Calculated properties

Within r²SCAN+rVV10 with HSE06 band edges, the Te vacancy (V_Te) in ordered ZnTe0.5Se0.5 [I-42d, no. 122] is found to have a transition level ε(2+/0) measured from the VBM of 1.00 eV, a transition level ε(2+/0) measured down from the CBM of 1.28 eV, a transition level ε(0/2-) measured from the VBM of 1.69 eV and a transition level ε(0/2-) measured down from the CBM of 0.59 eV.
Ni incorporated on the Sn sublattice (Ni_Sn) in Mg2SnSiP4 [I-4, no. 82] was studied in r²SCAN with HSE06 band edges, where its transition level ε(1-/2-) measured from the VBM equals 1.75 eV and its transition level ε(1-/2-) measured down from the CBM equals 0.59 eV.
Dy incorporated on the Cd sublattice (Dy_Cd) in ordered Mg0.5Cd0.5Te [I-42d, no. 122] was studied in r²SCAN+rVV10 with HSE06 band edges (remark: 4f levels left out), where its transition level ε(1+/1-) measured from the VBM equals 2.25 eV and its transition level ε(1+/1-) measured down from the CBM equals 0.20 eV.
Within HSE06, the H–H complex (H_i–H_i) in β-trisilicon tetranitride [P6_3/m, no. 176] is found to have a transition level ε(2+/0) measured from the VBM of 1.39 eV, a transition level ε(2+/0) measured down from the CBM of 4.38 eV, a transition level ε(0/2-) measured from the VBM of 5.03 eV and a transition level ε(0/2-) measured down from the CBM of 0.75 eV.
Within r²SCAN+rVV10 with HSE06 band edges, Cr incorporated on the Ge sublattice (Cr_Ge) in δ-germanium disulphide is found to have a transition level ε(1+/0) measured from the VBM of 0.58 eV, a transition level ε(1+/0) measured down from the CBM of 2.77 eV, a transition level ε(0/1-) measured from the VBM of 2.04 eV, a transition level ε(0/1-) measured down from the CBM of 1.32 eV, a transition level ε(1-/2-) measured from the VBM of 3.32 eV and a transition level ε(1-/2-) measured down from the CBM of 0.04 eV.
Sr vacancy in Ba3SrZn2W2O12 [R3m] was studied in DD-RSH-CAM, where its transition level ε(2+/2-) measured from the VBM equals 1.87 eV and its transition level ε(2+/2-) measured down from the CBM equals 3.69 eV.
Within HSE06, a native O interstitial (O_i) in SrCu2O2 [I4_1/amd, no. 141] (remark: further charges may be stable) is found to have a transition level ε(0/1-) measured from the VBM of 0.98 eV, a transition level ε(0/1-) measured down from the CBM of 2.21 eV, a transition level ε(1-/2-) measured from the VBM of 2.35 eV and a transition level ε(1-/2-) measured down from the CBM of 0.84 eV.
Ga on Sr's site in SrGa2O4 [P21/c] (site 4e at 0.22 0.61 0.23) was studied in DD-RSH-CAM, where its transition level ε(1+/0) measured from the VBM equals 3.90 eV, its transition level ε(1+/0) measured down from the CBM equals 2.72 eV, its transition level ε(0/1-) measured from the VBM equals 4.58 eV and its transition level ε(0/1-) measured down from the CBM equals 2.03 eV.
C on O's site next to Si on Ga's site in β-Ga2O3 [C2/m] was studied in PBE0 (remark: C_O–Si_Ga(+5) may not be converged), where its transition level ε(5+/1+) measured from the VBM equals 2.50 eV.
N incorporated on the O sublattice (N_O) in lithium scandium oxide (LiScO2) [I4_1/amd, no. 141] was studied in r²SCAN with HSE06 band edges, where its transition level ε(0/1-) measured from the VBM equals 2.16 eV and its transition level ε(0/1-) measured down from the CBM equals 3.60 eV.
Li incorporated on the Zn sublattice (Li_Zn) in Ba2ZnO3 [C2/c, no. 15] was studied in HSE06, where its transition level ε(1+/1-) measured from the VBM equals 0.73 eV and its transition level ε(1+/1-) measured down from the CBM equals 3.68 eV.
Within DD-RSH-CAM, the H vacancy (V_H) in B1 rubidium hydride is found to have a transition level ε(1+/0) measured from the VBM of 3.67 eV, a transition level ε(1+/0) measured down from the CBM of 2.06 eV, a transition level ε(0/1-) measured from the VBM of 5.20 eV and a transition level ε(0/1-) measured down from the CBM of 0.54 eV.
Sm incorporated on the Ba sublattice (Sm_Ba) in dolomite-type barium titanium borate was studied in HSE06 (remark: further charges may be stable; The perfect crystal gains by a distortion that a defect or a carrier set off in another calculation, so it is probably unstable at 0 K, and these numbers are for the undistorted form; 4f levels left out), where its transition level ε(1+/0) measured from the VBM equals 3.47 eV and its transition level ε(1+/0) measured down from the CBM equals 0.76 eV.
Within DD-RSH-CAM, Ag incorporated on the Al sublattice (Ag_Al) in 2H-aluminium nitride is found to have a transition level ε(1-/2-) measured from the VBM of 3.04 eV and a transition level ε(1-/2-) measured down from the CBM of 3.43 eV.
An interstitial H atom (H_i) in BaLa2O4 [Fd-3m, no. 227] was studied in r²SCAN with HSE06 band edges, where its transition level ε(1+/1-) measured from the VBM equals 3.37 eV and its transition level ε(1+/1-) measured down from the CBM equals 1.47 eV.
Within r²SCAN+rVV10 with HSE06 band edges, Te on Cd's site in Cd4Te3Se [P-43m] is found to have a transition level ε(2+/1+) measured from the VBM of 0.23 eV, a transition level ε(2+/1+) measured down from the CBM of 1.22 eV, a transition level ε(1+/0) measured from the VBM of 0.40 eV and a transition level ε(1+/0) measured down from the CBM of 1.05 eV.
The Sr–Al complex (Sr_Hf–Al_Hf) in monoclinic hafnium(IV) oxide was studied in HSE06 (remark: the host may rearrange around Al_Hf–Sr_Hf(+1); a lower state of Al_Hf–Sr_Hf(+1) may be missing; the host may rearrange around Al_Hf–Sr_Hf(0)), where its transition level ε(1+/0) measured from the VBM equals 0.30 eV and its transition level ε(1+/0) measured down from the CBM equals 5.39 eV.
The Se vacancy (V_Se) in ordered Mg0.5Zn0.5Se [P-4m2, no. 115] was studied in r²SCAN+rVV10 with HSE06 band edges, where its transition level ε(2+/0) measured from the VBM equals 1.56 eV, its transition level ε(2+/0) measured down from the CBM equals 1.38 eV, its transition level ε(0/1-) measured from the VBM equals 2.71 eV and its transition level ε(0/1-) measured down from the CBM equals 0.23 eV.
Within DD-RSH-CAM, Nb incorporated on the Si sublattice (Nb_Si) in Mg2Si2AsP3 [C2, no. 5] is found to have a transition level ε(1+/0) measured from the VBM of 0.88 eV, a transition level ε(1+/0) measured down from the CBM of 1.21 eV, a transition level ε(0/1-) measured from the VBM of 1.84 eV and a transition level ε(0/1-) measured down from the CBM of 0.25 eV.
Within r²SCAN+rVV10 with HSE06 band edges, Li incorporated on the Cu sublattice (Li_Cu) in copper(I) dicyanamide (CuC2N3) [Cmcm, no. 63] (remark: Its formation energy is below zero at every Fermi level, so either the crystal takes up this defect in bulk, or a competing phase that would limit it isn't listed) is found to have a transition level ε(1+/0) measured from the VBM of 0.37 eV and a transition level ε(1+/0) measured down from the CBM of 3.03 eV.
Within r²SCAN with HSE06 band edges, a Li antisite on the Pd site (Li_Pd) in Li2PdO2 [Immm, no. 71] (remark: further charges may be stable) is found to have a transition level ε(0/1-) measured from the VBM of 0.85 eV and a transition level ε(0/1-) measured down from the CBM of 2.35 eV.
Within HSE06, the B–Al complex (B_Si–Al_Si) in zircon-type hafnium(IV) silicate (remark: the host may rearrange around Al_Si–B_Si(+1); Al_Si–B_Si can rearrange into a lower defect) is found to have a transition level ε(1+/0) measured from the VBM of 0.45 eV and a transition level ε(1+/0) measured down from the CBM of 6.79 eV.
Within r²SCAN+rVV10 with HSE06 band edges, a Sb antisite on the Te site (Sb_Te) in CdInSbTe [R3m, no. 160] is found to have a transition level ε(0/1-) measured from the VBM of 0.03 eV and a transition level ε(0/1-) measured down from the CBM of 0.78 eV.
Within HSE06, an interstitial H atom (H_i) in distrontium divanadate (Sr2V2O7) [C2/m, no. 12] is found to have a transition level ε(1+/0) measured from the VBM of 3.11 eV and a transition level ε(1+/0) measured down from the CBM of 1.78 eV.
An interstitial H atom (H_i) in ordered Hg0.75Zn0.25S [P-43m, no. 215] was studied in DD-RSH-CAM, where its transition level ε(1+/0) measured from the VBM equals 1.28 eV and its transition level ε(1+/0) measured down from the CBM equals 0.00 eV.
N incorporated on the O sublattice (N_O) in ordered Sn0.875Ge0.125O2 [Immm, no. 71] (8l site at (0, 0.19, 0.38)) was studied in HSE06 (remark: further charges may be stable), where its transition level ε(0/1-) measured from the VBM equals 2.46 eV and its transition level ε(0/1-) measured down from the CBM equals 0.37 eV.
A Sn antisite on the Ag site (Sn_Ag) in Ag2SnTeSe2 [Cmc2_1, no. 36] was studied in r²SCAN+rVV10 with HSE06 band edges (remark: further charges may be stable), where its transition level ε(1+/0) measured from the VBM equals 0.74 eV and its transition level ε(1+/0) measured down from the CBM equals 0.01 eV.
Within r²SCAN with HSE06 band edges, interstitial H in BiTaO4 [Pnna] is found to have a transition level ε(1+/1-) measured from the VBM of 3.52 eV and a transition level ε(1+/1-) measured down from the CBM of 0.93 eV.
Within r²SCAN+rVV10 with HSE06 band edges, an interstitial H atom (H_i) in Mg3Se2S [Cc, no. 9] is found to have a transition level ε(1+/1-) measured from the VBM of 1.99 eV and a transition level ε(1+/1-) measured down from the CBM of 1.86 eV.
Mg on Ga's site in GaAl4P5 [Imm2] was studied in HSE06 (remark: further charges may be stable), where its transition level ε(0/1-) measured from the VBM equals 0.14 eV and its transition level ε(0/1-) measured down from the CBM equals 2.13 eV.
Within r²SCAN+rVV10 with HSE06 band edges, Nb vacancy in Cs5Nb2S4Cl9 [Immm] (remark: further charges may be stable) is found to have a transition level ε(0/1-) measured from the VBM of 0.79 eV, a transition level ε(0/1-) measured down from the CBM of 1.89 eV, a transition level ε(1-/2-) measured from the VBM of 1.39 eV, a transition level ε(1-/2-) measured down from the CBM of 1.29 eV, a transition level ε(2-/3-) measured from the VBM of 2.02 eV and a transition level ε(2-/3-) measured down from the CBM of 0.67 eV.
The Si–Si complex (Si_Sc–Si_Sc) in cubic scandium sesquioxide [Ia-3, no. 206] was studied in r2SCAN (remark: some electrons of Si_Sc–Si_Sc(-4) may be the host's own), where its transition level ε(2-/4-) measured from the VBM equals 4.55 eV.